First-principles data

Calculations on Co₇W in Fm-3m, No. 225 (-1% equibiaxial strain in (001)) with HSE06 yield a calculated band-gap energy of 0.00 eV.
Calculations on W5SiN6 in P3m1 with HSE06 yield a calculated band-gap energy of 0.00 eV.
With DSH, we obtain for C₁₂H₁₆CdN₂S₈ in C2/m, No. 12 (+0.8% equibiaxial strain in (010)) a calculated band-gap energy of 3.66 eV.
Calculations on Hf4FeAl2O in P-3m1 with r²SCAN yield a calculated band-gap energy of 0.00 eV.
With r²SCAN, we obtain for BaMn2In2 in I4/mmm a calculated band-gap energy of 0.00 eV.
With SCAN+rVV10, we obtain for 3C-AlN (under an applied pressure of 6 GPa) a calculated band-gap energy of 3.93 eV. Measurements on AlN (zincblende, F-43m) at ambient pressure find a band gap of 5.34 eV.
With r²SCAN, we obtain for NiTi₃Te₆ in R-3, No. 148 a calculated band-gap energy of 0.00 eV.
Calculations on Zn₂LaSrSi₂ in P-3m1, No. 164 (under biaxial strain of +2.25% in the (0001) plane, other dimensions fixed) with HSE06 yield a calculated band-gap energy of 0.00 eV.
With HSE12s+SOC, we obtain for Al₂Ir₃Ta in P4/mmm, No. 123 a calculated band-gap energy of 0.00 eV.
Calculations on bismuthinite (Bi₂S₃) in Pnma, No. 62 (under uniaxial strain of -1% in the [001] direction) with revTPSS yield a calculated band-gap energy of 1.41 eV. As measured, unstrained Bi2S3 (orthorhombic, Pnma) has a band gap of 1.3 eV.
With HSE06, we obtain for Cs2AuRhF6 in Fm-3m (on the lattice of Cs2AgRhF6) a calculated band-gap energy of 2.86 eV.
With HSE06, we obtain for GaIn₅P₃As₃ in Cm, No. 8 a calculated band-gap energy of 0.95 eV.
Calculations on Mg₂TaTi₃C₂ in P3m1, No. 156 with HISS+SOC yield a calculated band-gap energy of 0.00 eV.
Calculations on RbSeO₂F in P2₁/m, No. 11 (+1.6% equibiaxial strain in (001)) with HSE06 yield a calculated band-gap energy of 5.24 eV.
Calculations on C₂H₆O₆ in P2₁/c, No. 14 (under an applied pressure of 6 GPa) with DD-RSH-CAM yield a calculated band-gap energy of 8.18 eV.
Calculations on Ru₈W in I4/mmm, No. 139 (strained +4.5% in shear between [001] and [110]) with HSE12s yield a calculated band-gap energy of 0.00 eV.
Calculations on Pd9Ni2Se in P4/mmm with HSE06 yield a calculated band-gap energy of 0.00 eV.
Calculations on NiPt₄RuSi₄ in Amm2, No. 38 with HSE12s yield a calculated band-gap energy of 0.00 eV.
Calculations on 21R-SiC in R3m, No. 160 (under uniaxial strain of -3% in the [1-100] direction) with PBEsol yield a calculated band-gap energy of 1.29 eV. When unstrained SiC (21R, R3m) is measured, the band gap is 2.86 eV (4.2 K, indirect, exciton gap (exciton binding energy not added)).
With PBEsol, we obtain for MgCdHg2Te4 in R3m a calculated band-gap energy of 0.00 eV.
Calculations on alpha-B in R-3m, No. 166 (under uniaxial strain of -0.8% in the [11-20] direction) with HSE06 yield a calculated band-gap energy of 1.98 eV. In the lab, unstrained B (phase not stated) shows a band gap of 1.5 eV (approximate).
With WC, we obtain for FeSi2 in Cmce (+3% biaxial strain in the (100) plane) a calculated band-gap energy of 0.66 eV. Experimentally, unstrained FeSi2 (β, Cmce) has a band gap of 0.87 eV (pseudo-direct, approximate).
Calculations on AlAgS₂ in P3m1, No. 156 with OFR2 yield a calculated band-gap energy of 1.98 eV. As measured, AlAgS2 (chalcopyrite, I-42d) has a band gap of 3.13 eV.
With WC, we obtain for GeSn₈C in R3m, No. 160 a calculated band-gap energy of 0.00 eV.